Simulation summary

When CoAlCrBSe6 (P-1) is calculated with r2SCAN+rVV10, the density is 5.20 g/cm³, the energy above competing phases is 146 meV/atom and the cohesive energy is 3.98 eV/atom.

When rock-salt TiC (Fm-3m) is calculated with r2SCAN, the formation energy is -0.98 eV per atom. When TiC (Fm-3m) is measured, the formation enthalpy is -44.1 kcal/mol (298 K, composition TiC0.996, corrected with newer TiO2 formation heat, combustion calorimetry).

We ran PBEsol on Sc2WMn6 (I41/amd) and found that its volume is 12.9 Å³ per atom.

We ran r2SCAN+rVV10 on WAsO4 (P1) and found that its formation energy is -1.88 eV per atom.

When the zinc aluminum antimonide Zn$_{3}$AlSb$_{3}$ (P2/m) is calculated with r2SCAN+rVV10, the volume is 25.6 Å³ per atom.

When the vanadium cobalt boride VCoB$_{4}$ (P2/m) is calculated with r2SCAN, the magnetic moment is 0.00 μB per atom.

When Ba2CuTaTe5 (P-1) is calculated with r2SCAN, the density is 6.14 g/cm³, the energy above competing phases is 88 meV/atom, the cohesive energy is 4.08 eV/atom and the states at Fermi level is 0.19 per eV per atom.

When alpha-MnTe(11-22) surface (P6$_{3}$/mmc) is calculated with r2SCAN+rVV10 (remark: may be polar), the surface energy is 0.89 J/m².